MoGa₂O₆ (space group No. 136), lithium at an interstitial site (Liᵢ) by r2SCAN (remark: may include the filling of a band) → Eb of one added Li atom 2.37 eV, single-Li insertion potential 2.37 V
Na2MoO4 (space group Fddd) by HSE06 → computed electronic band gap 5.83 eV [measured: Na2MoO4 (Fd-3m): optical gap = 4.57 eV (absorption edge from [F(R)hv]^2 plot, UV-Vis diffuse reflectance)]
Ni₆Ca₃SiB₂ (space group No. 166) by r2SCAN → calculated density 5.41 g/cc, ΔE vs. competing phases 2 meV per atom, cohesive energy 4.68 eV atom⁻¹, total density of states (TDOS) at EF 0.39 per eV per atom
Ba2SiSe2S2 (space group P21/m), (10-1) surface by r2SCAN+rVV10 → E_surf 0.37 J/m2